[HSE06+D3] spinel cadmium chromite: a = 8.541 Å; vs experiment: a = 8.61 Å (cF56)